Q: What does DFT (r2SCAN) give for monoclinic Hg2MgTe3 in Cc?
A: The lattice thermal conductivity along the most conductive direction at 300 K (BTE, r2SCAN) is 0.62 W m-1 K-1.

Q: What does r²SCAN, for the best-conducting or the mean polarisation give for orthorhombic Cd6Mg5 in Cmmm?
A: The first plasmon energy E_p (best-conducting or mean polarisation) is 8.92 eV.